Simulation summary

crystal, space group, case, functional, remark, result
CHCHCHCHCCH/W(110) adsorption system, -, -, rev-vdW-DF2, -, minimum adsorbate–surface C–W distance 2.14 Å; minimum adsorbate–surface H–W distance 2.10 Å; length of the longest C-C bond within the adsorbed species 1.47 Å; C–H bond distance in the adsorbate 1.15 Å
"silylated SiO₂ (α-cristobalite, (101) face) with 2.4 –OSi(CH₃)₃ and 2.4 residual OH per nm²", -, "C atom (in a molecule with no bond to the surface; bonded to 3 H and N; one of 4 alike) of intact adsorbed W(NtBu)2(NMe2)2, adsorbate coverage of 0.61 per nm²", r2SCAN ΔSCF on r2SCAN+rVV10 geometries, "its lab check passed, but had no case like this; one of several forms of this termination", "C 1s core-level binding energy (CLBE, from the surface's pre-adsorption vacuum level, aligned to one measured peak) 289.96 eV"
titanium nitride, No. 225, "decohesion at a (100) layer of silicon atoms substituting for nitrogen, areal density of Si 2.79 per nm² (1 every 4 planar primitive cells), neutral cell, cut across a 2.12 Å interlayer gap, mixed Ti/N termination on each face", r2SCAN+rVV10 on r2SCAN geometries, not checked against measurements, "change in rigid work of separation per Si atom relative to the pure crystal -1.39 eV; peak cohesive stress in unrelaxed cleavage, approximated by the stress at r2SCAN's peak-stress opening 28.2 GPa; relative shift of the maximum traction from the pure-crystal value, estimated at the opening of maximum traction in r2SCAN -17.0 %"
aqueous-phase scission of the Si-O linkage by HF₂⁻ in the Si(CH₃)(OH)₂-OSiH₃ cluster representing an organosilicate low-κ dielectric, -, "2 extra explicit H2O, [etchant] = 1 M, associative pathway", LC-ωPBE-D3(BJ)/SMD//B3LYP-D4, this method missed its lab check; the change with temperature is unreliable, log10 of the per-bond transition state theory rate in s⁻¹ at 80 °C in 1 M etchant 2.2
"monoclinic HfO₂ (P21/c) alloyed with Ga and V at 9.38% and 9.38% of the metal sites, respectively", -, "cell and ions relaxed to zero stress, single Hf₂₆Ga₃V₃O₆₄ SQS cell", r2SCAN+rVV10, not checked against measurements, mean electronic dielectric constant 4.85
a-GaZnO (Ga:Zn = 1:2), -, "O atom (of a hydroxyl; neighbours Ga at 1.94 Å (which has 4 O), Zn at 2.04 Å (4 O), Zn at 2.10 Å (4 O); H at 0.983 Å; 0.98 Å from the defect) at interstitial H (charge -1; as a hydroxyl; nearest metals Ga at 2.3 Å, Zn at 2.4 Å, Zn at 2.6 Å, Zn at 2.7 Å and Zn at 3.0 Å)", LAK ΔSCF on r2SCAN geometries, "a learned potential made the glass; metals trap two of the electrons, and in HSE06 such forms are almost never as stable as charge +1; includes a lasting rearrangement of the glass; without the cell's charged background, about 0.2 eV higher per unit of positive charge", "E_B(O 1s) − ⟨E_B(O 1s, defect-free film)⟩ 2.47 eV"
alpha-alumina, -, "N on the O site complexed with a vacancy on the O sublattice, M_tot = 0 μ_B at q = +3, M_tot = 1 μ_B at q = +2, metastable state at q = +3", HISS, this method missed its lab check, (+2/+3) triple donor level above the valence band 1.33 eV; (+2/+3) triple donor level below the conduction band 8.12 eV
F diffusion toward the bulk at the Ir(111) surface, -, "fluorine at 1.7 atoms/nm², surface-to-subsurface, from the lowest-energy surface site to the lowest-energy site 2.15–4.3 Å deep", RPBE + harmonic transition-state theory on rescaled rev-vdW-DF2 geometries and vibrations, not checked against measurements; the saddle leads to a state with a displaced host atom, log₁₀[k(200 °C)/s⁻¹] -57.7; log₁₀[k(300 °C)/s⁻¹] -45.5; log₁₀[k(400 °C)/s⁻¹] -36.9
aluminum nitride, -, "B on the Al site complexed with Ca on the Al site, spin-1 center in the +1 charge state, symmetry close to C1", PBEsol on HSE06 geometries, -, combined contribution of all aluminum atoms to the net spin magnetisation 0.04 electrons; combined contribution of all boron atoms to the net spin magnetisation 0.00 electrons; combined contribution of all calcium atoms to the net spin magnetisation 0.05 electrons; combined contribution of all nitrogen atoms to the net spin magnetisation 1.91 electrons
antipolar orthorhombic (Pbca) ZrO2 with N on 3.12% of the anion sites and Cl on 3.12% of the anion sites, -, "Zr₃₂O₆₀N₂Cl₂ supercell, zero stress", r2SCAN+rVV10, not checked against measurements, shortest lattice parameter of the pseudocubic cell 5.071 Å; intermediate pseudocubic lattice constant 5.119 Å; largest of the three pseudocubic cell lengths 5.291 Å
interstitial F at the coincidence interface of tetragonal MoSi2(110) with TiN(001), -, "1 solute per 1.06 nm², 6:12 surface unit cell match, twist angle 1.7°, TiN strain 2.7% and -3.8%", RPBE, "not checked against measurements; an idealized interface, with no sites tried inside the TiN", energy of the solute at its most stable segregation site minus that at an interstitial site in bulk MoSi₂ -3.78 eV
bare Rh(111) surface, -, "ordered monolayer of the phosphonic acid C8H19O3P (R-PO(OH)2 → RPO3* + H2, R = octyl)", BEEF-vdW on rev-vdW-DF2 geometries, this kind of calculation missed its lab check, "grafting density giving the lowest per-molecule energy (of 3.22, 4.02 and 4.6) 3.22 molecules/nm²"
solid Cd(C6H12N2)(Me)2 (C6H12N2 has SMILES C1CN2CCN1CC2), -, "molecular crystal, space group Pnma, Z = 4", rev-vdW-DF2, this method missed its lab check on differences between like compounds, zero-point contribution to ΔH_sub -2.7 kJ mol⁻¹
gaseous SiF2, -, name: silicon difluoride, binary-encounter-Bethe (BEB) theory on G0W0 levels//ωB97X-D3(BJ), not checked against measurements, total electron ionization cross section at 100 eV 5.04 Å²; total electron ionization cross section at 200 eV 4.38 Å²; total electron ionization cross section at 500 eV 2.79 Å²; total electron ionization cross section at 1000 eV 1.75 Å²
a-InGaO (In:Ga = 2:1), -, nearest metal to an H on metal at an O vacancy holding two H (charge +2), LAK on r2SCAN geometries, such values missed their lab check; a learned potential made the glass; some sites include a lasting rearrangement of the glass, "mean abs(C_Q) of ⁷¹Ga for 5 sites with Ga as that atom 19.4 MHz; ⁷¹Ga nuclear quadrupole coupling constant C_Q (smallest absolute value, 5 sites with Ga in that position) 13.1 MHz; maximum absolute ⁷¹Ga quadrupolar coupling constant C_Q among 5 sites where that atom is Ga 23.4 MHz; standard deviation (1σ) of the magnitude of the ⁷¹Ga quadrupolar coupling constant C_Q over 5 sites where that atom is Ga 4.2 MHz"
Ru(acac)2(CO)₂* ⟶ Ru(acac)2(CO)* + CO* over Ru(0001) at a precoverage of 5.0 O nm⁻², -, "1.59 nm² cell, acac: acetylacetonate", RPBE//rev-vdW-DF2, -, difference in gas-referenced transition-state energy between the covered and clean surfaces (covered − clean) 0.73 eV
diffusion of the interstitial H in bulk C54 TiSi2, -, -, RPBE, the same calculation in r2SCAN missed its lab check, activation energy for migration 0.38 eV
the first transition state in the aqueous cleavage of the Si-C bond of Si(OSiH3)(OH)2-CH3 (a cluster model of a low-k organosilicate) by HF with H3O⁺, -, "3 further explicit waters, etchant at 1 mol/L, its parts already together, associative path; at this point: Si-F forms and H transfer", ωB97M-V/SMD//B3LYP-D4, -, Si-C WBO (bond to leaving group) 0.82; IAO charge on the central Si atom 1.83 e; leaving-carbon IAO charge -0.93 e; Wiberg bond index of the forming Si–F bond 0.18
amorphous In₃GaZn₂O₈ capped with amorphous HfO₂, -, O atom (bonded to 2 Hf at 1.97 to 2.04 Å and 1 Zn at 2.08 Å; 2.5 Å from the defect's centre; 1.6 Å into the amorphous HfO2 from the interface) at interstitial O (charge -2; 0.7 Å into the amorphous HfO2 from the interface) in a stack, PBEsol ΔSCF on HSE06 geometries, atoms' shifts narrowly missed their lab check; one small model of the interface; includes a wider rearrangement of the stack, "XPS binding-energy shift of O 1s from the same atom's defect-free value -0.37 eV; O 1s chemical shift due to initial-state effects, relative to the same atom in the defect-free system -0.45 eV; O 1s chemical shift due to final-state effects, relative to the same atom in the defect-free system 0.08 eV"
V2N, P-31m, Si migration by the interstitial mechanism, DFT-r2SCAN, -, "net atomic charge of Si from Bader analysis, lowest-energy state -0.96 e; local magnetic moment on Si in the most stable configuration 0 μ_B; relaxation volume in the lowest-energy state 15.6 Å^3; shortest Si-V distance in the lowest-energy state 2.16 Å"
zinc oxide, -, "Cu on the Zn site complexed with a vacancy on the O sublattice, net magnetization 1 μB (q = 0), 0 μB (q = -1)", HISS, one charge is never the lowest (negative U); such values missed their lab check, "vertical photoionization energy for electron emission from charge state -1 2.15 eV; vertical PL energy, valence band hole captured by the defect at q = -1 1.31 eV"
free-standing (100) nanosheet of β-Ga₂O₃ (C2/m) containing 6 layers of cations, -, "indexed on a 12.2 × 3.0 × 5.8 Å cell, 2×1 cell, bare, doped with 1 Sn for Ga and 1 N for O per 35 Å² cell, dopants in the second cation layer", r2SCAN+rVV10, this method missed its lab check, segregation energy from the film's middle (negative if favorable) -0.088 eV per Sn
a-InGaO (In:Ga = 1:5), -, "O atom (bonded to 3 Ga at 1.91 to 1.95 Å), sample 8, generated by quenching, no defect introduced", r2SCAN with semicore states, such values missed their lab check; a learned potential made the glass, ¹⁷O quadrupolar coupling constant C_Q 6.06 MHz
gaseous CuCp(C2Me2), -, name: (2-butyne)(cyclopentadienyl)copper, binary-encounter-Bethe (BEB) theory on Hartree-Fock orbitals with an ωB97M-V threshold, not checked against measurements, total electron ionization cross section at 8 eV 0.356 Å²; total electron ionization cross section at 10 eV 1.29 Å²